{"compound": "orthorhombic molybdic anhydride(010) surface", "method": "r2SCAN+rVV10", "specific surface energy [J m-2]": 0.21}
{"compound": "hexagonal Ti2Nb7WTe4Se12(0001) surface", "space_group": "P-6m2", "method": "r2SCAN", "specific surface energy [J m-2]": 0.56}
{"compound": "monoclinic Cs2Cd3S6(11-1) surface", "space_group": "C2/c", "method": "r2SCAN+rVV10", "specific surface energy [J m-2]": 0.38}
{"compound": "orthorhombic FeCo3(001) surface", "space_group": "Immm", "method": "r2SCAN", "specific surface energy [J m-2]": 2.51}
{"compound": "monoclinic Tl2RaGeTe4(11-1) surface", "space_group": "P2_1/c", "method": "r2SCAN", "specific surface energy [J m-2]": 0.16}
{"compound": "rhombohedral TiCo2Be(01-18) surface", "space_group": "R-3m", "method": "r2SCAN", "specific surface energy [J m-2]": 2.54}
{"compound": "Ta2WC3", "space_group": "P-3m1", "system": "(01-12) surface", "method": "r2SCAN", "specific surface energy [J m-2]": 1.42}
{"compound": "orthorhombic CuZnVO4(110) surface", "space_group": "I2_12_12_1", "method": "r2SCAN+U+rVV10", "remark": "may be polar", "specific surface energy [J m-2]": 0.94}
{"compound": "rhombohedral BeB12N2(02-21) surface", "space_group": "R-3m", "method": "r2SCAN", "specific surface energy [J m-2]": 3.50}
{"compound": "scheelite-type lutetium vanadate(213) surface", "space_group": "I4_1/a", "method": "r2SCAN", "specific surface energy [J m-2]": 1.10}
{"compound": "orthorhombic NiSnSb2(011) surface", "space_group": "Immm", "system": "nonmagnetic calculation", "method": "r2SCAN", "specific surface energy [J m-2]": 0.62}
{"compound": "spinel magnesium scandium selenide(100) surface", "space_group": "Fd-3m", "method": "r2SCAN", "specific surface energy [J m-2]": 0.54}